DFT results

According to r²SCAN+U, NaBa8Cu3(AsO4)7(SO4) [P1] has a density of 4.38 g/cm3 and an E_compound − E_competing phases of 21 meV atom⁻¹.

At the r2SCAN level, monoclinic Ba₁₂LaLu₂₂AgO₄₈ [Pm, No. 6] shows a density of 8.52 g/cm3, an E_compound − E_competing phases of 61 meV atom⁻¹ and an E_coh of 6.54 eV atom⁻¹.